DFT results

Calculations on interstitial H in karrooite (MgTi2O5) (Cmcm) (in the growth that favours it most) with r²SCAN with HSE06 band edges (remark: further charges may be stable) yield an E_f(q = +1, E_F = E_VBM) of -2.34 eV, an E_f(q = 0, E_F = E_VBM) of 1.51 eV and an E_f(q = -1, E_F = E_VBM) of 6.31 eV.
With r²SCAN with HSE06 band edges, we obtain for Va_Au in AuSbO3 (C2/m, monoclinic) (in equilibrium with the phases into which the crystal would decompose) (remark: further charges may be stable; The perfect crystal gains by a distortion that a defect or a carrier set off in another calculation, so it is probably unstable at 0 K, and these numbers are for the undistorted form) an E_f(q = -1, E_F = E_VBM) of 0.22 eV.
With r²SCAN with HSE06 band edges, we obtain for H_i in CaZrV2O8 (I-4m2, tetragonal) (in the growth that favours it most) (remark: further charges may be stable) an E_f(q = +1, E_F = E_VBM) of -2.18 eV and an E_f(q = 0, E_F = E_VBM) of 0.91 eV.
Calculations on Va_Te in ordered CdTe0.25Se0.75 (Pmm2, orthorhombic) (in the growth that favours it most) with r²SCAN+rVV10 with HSE06 band edges (remark: further charges may be stable) yield an E_f(q = +2, E_F = E_VBM) of 0.13 eV, an E_f(q = +1, E_F = E_VBM) of 1.30 eV and an E_f(q = 0, E_F = E_VBM) of 1.70 eV.